Computed values

rev-vdW-DF2 predicts that CH2OH adsorbed on Co(0001) has a shortest bond from adsorbate C to surface Co of 2.05 Å, a shortest bond from adsorbate O to surface Co of 2.12 Å, a longest C-H bond length within the adsorbate of 1.13 Å, a C-O bond length within the adsorbate of 1.47 Å and a O-H bond length within the adsorbate of 0.98 Å.